First-principles data

Calculations on tetragonal AgGaS2 (101) grown on cubic ZnS (110) with r²SCAN+rVV10 yield an ideal work of separation (W_sep) of 0.731 J m⁻², a d_min (film–substrate) of 2.31 Å and an interface dipole Δ of -0.173 eV. Calculations on orthorhombic YAlO3 (110) grown on rhombohedral Al2O3 (01-12) with r²SCAN+rVV10 yield an ideal work of separation (W_sep) of 2.35 J m⁻², a d_min (film–substrate) of 1.77 Å and an interface dipole Δ of -0.839 eV. Calculations on hexagonal MoC (11-20) grown on rhombohedral AlF3 (10-11) with r²SCAN+rVV10 (remark: this method failed a lab check: work of separation) yield an ideal work of separation (W_sep) of 0.942 J m⁻². Calculations on hexagonal Ti (10-10) grown on SnSe (010) (Cmcm) with r²SCAN+rVV10 (remark: this method failed a lab check: work of separation) yield an ideal work of separation (W_sep) of 2.61 J m⁻². With r²SCAN+rVV10, we obtain for fcc Al (110) grown on trigonal ThCu2P2 (0001) (remark: this method failed a lab check: work of separation) an ideal work of separation (W_sep) of 1.27 J m⁻². With r²SCAN+rVV10, we obtain for tetragonal LaOF (100) grown on tetragonal AlInP2 (100) [zincblende (110)] an ideal work of separation (W_sep) of 1.92 J m⁻², a d_min (film–substrate) of 1.79 Å and an interface dipole Δ of -3.01 eV. Calculations on cubic Ca3SnO (100) grown on SnSe (010) (Cmcm) with r²SCAN+rVV10 yield an ideal work of separation (W_sep) of 0.723 J m⁻², a d_min (film–substrate) of 2.20 Å and an interface dipole Δ of -1.68 eV. With r²SCAN+rVV10, we obtain for Cu(001) on Mo-ended MoC(0001) (tungsten carbide structure) a separation work of 4.13 J m⁻², an effective work of adhesion min(W_sep, 2γ_metal) of 4.04 J m⁻², a wetting angle θ of 0 ° and an interfacial distance of 2.16 Å. With r²SCAN+rVV10, we obtain for P-6m2 ZrTe(10-11) on Pm-3m PdCu3(110) an ideal work of separation (W_sep) of 2.94 J m⁻², a d_min (film–substrate) of 2.64 Å and a contact potential Vc of -1.11 eV. With r²SCAN+rVV10, we obtain for monoclinic Ga4GeO8 (20-1) grown on hexagonal MoSe2 (0001) an ideal work of separation (W_sep) of 0.243 J m⁻², a d_min (film–substrate) of 3.02 Å and an interface dipole Δ of 0.669 eV. With r²SCAN+rVV10, we obtain for Fd-3m ZnGa2O4(110) on Pa-3 PtP2(110), fit 2 an ideal work of separation (W_sep) of 1.47 J m⁻², a d_min (film–substrate) of 2.15 Å and an interface dipole Δ of 0.625 eV. Calculations on fcc Al (110) grown on cubic MgAg (110) with r²SCAN+rVV10 yield an ideal work of separation (W_sep) of 1.80 J m⁻², a d_min (film–substrate) of 2.65 Å and a contact potential Vc of 0.0856 eV. Calculations on P4/nmm PrSF(001) on F-43m CdSe(100) with r²SCAN+rVV10 yield an ideal work of separation (W_sep) of 0.307 J m⁻², a d_min (film–substrate) of 2.77 Å and an interface dipole Δ of -0.481 eV. With r²SCAN+rVV10, we obtain for orthorhombic ZnSb (100) grown on cubic SrTiO3 (100) an ideal work of separation (W_sep) of 0.359 J m⁻², a d_min (film–substrate) of 3.03 Å and an interface dipole Δ of -0.454 eV. Calculations on fluorite-type PrH2 (110) grown on cubic TiC (100) with r²SCAN+rVV10 yield an ideal work of separation (W_sep) of 1.32 J m⁻², a d_min (film–substrate) of 2.65 Å and a contact potential Vc of -2.77 eV. Calculations on P63/mmc SrIn2P2(10-10) on P-4m2 AlGaAs2(100) [zincblende (110)] with r²SCAN+rVV10 yield an ideal work of separation (W_sep) of 0.420 J m⁻², a d_min (film–substrate) of 2.74 Å and an interface dipole Δ of -0.570 eV. Calculations on perovskite NdScO3 (001) grown on cubic Si (100), coincidence cell 3 with r²SCAN+rVV10 yield an ideal work of separation (W_sep) of 1.45 J m⁻², a d_min (film–substrate) of 1.75 Å and an interface dipole Δ of -2.48 eV. Calculations on cubic ScPt3 (100) grown on orthorhombic RuSb2 (010), coincidence cell 2 with r²SCAN+rVV10 (remark: this method failed a lab check: work of separation) yield an ideal work of separation (W_sep) of 2.45 J m⁻². Calculations on orthorhombic ScGe (111) grown on bcc W (110) with r²SCAN+rVV10 yield an ideal work of separation (W_sep) of 4.02 J m⁻², a d_min (film–substrate) of 2.61 Å and a contact potential Vc of -0.786 eV. With r²SCAN+rVV10, we obtain for cubic LaS (100) grown on hexagonal WS2 (0001) (remark: this method failed a lab check: work of separation) an ideal work of separation (W_sep) of 0.717 J m⁻². Calculations on trigonal NiTe2 (0001) grown on tetragonal LaCuOS (001) with r²SCAN+rVV10 (remark: this method failed a lab check: work of separation) yield an ideal work of separation (W_sep) of 0.873 J m⁻². With r²SCAN+rVV10, we obtain for fcc Au (111) grown on α-ThSiO4 (110) (remark: this method failed a lab check: work of separation) an ideal work of separation (W_sep) of 0.652 J m⁻². Calculations on rhombohedral Bi2Te3 (0001) grown on tetragonal KInTe2 (100) with r²SCAN+rVV10 yield an ideal work of separation (W_sep) of 0.211 J m⁻², a d_min (film–substrate) of 3.71 Å and an interface dipole Δ of -0.0141 eV. Calculations on Cmcm YSi(111) on Fddd Ag2SO4(011) with r²SCAN+rVV10 (remark: this method failed a lab check: work of separation) yield an ideal work of separation (W_sep) of 1.86 J m⁻². Calculations on hexagonal Ni3N (0001) grown on orthorhombic CoB (110) with r²SCAN+rVV10 yield an ideal work of separation (W_sep) of 4.49 J m⁻², a d_min (film–substrate) of 1.89 Å and a contact potential Vc of -0.0867 eV. With r²SCAN+rVV10, we obtain for orthorhombic CsO (010) grown on zircon-type TbVO4 (100) an ideal work of separation (W_sep) of 0.723 J m⁻², a d_min (film–substrate) of 2.15 Å and an interface dipole Δ of -2.05 eV. With r²SCAN+rVV10, we obtain for bcc W (110) grown on cubic SrTl (110) an ideal work of separation (W_sep) of 2.29 J m⁻², a d_min (film–substrate) of 2.87 Å and a contact potential Vc of 1.53 eV. Calculations on fcc Ag (100) grown on D03 Fe3Al (100) with r²SCAN+rVV10 yield an ideal work of separation (W_sep) of 3.25 J m⁻², a d_min (film–substrate) of 2.74 Å and a contact potential Vc of 0.254 eV. Calculations on cubic antiperovskite Ca3PN (100) grown on cubic BaSnO3 (100) with r²SCAN+rVV10 yield an ideal work of separation (W_sep) of 2.33 J m⁻², a d_min (film–substrate) of 2.00 Å and an interface dipole Δ of -0.979 eV. With r²SCAN+rVV10, we obtain for P63mc CdSe(10-10) on F-43m ScPdSb(100) an ideal work of separation (W_sep) of 0.982 J m⁻², a d_min (film–substrate) of 2.63 Å and an interface dipole Δ of 0.734 eV. Calculations on cubic PbS (110) grown on orthorhombic K2Se3 (100), coincidence cell 2 with r²SCAN+rVV10 yield an ideal work of separation (W_sep) of 0.447 J m⁻², a d_min (film–substrate) of 3.02 Å and an interface dipole Δ of 0.156 eV. Calculations on monoclinic MoO2 (10-1) grown on orthorhombic Ag2SO4 (001) with r²SCAN+rVV10 (remark: this method failed a lab check: work of separation) yield an ideal work of separation (W_sep) of 1.24 J m⁻².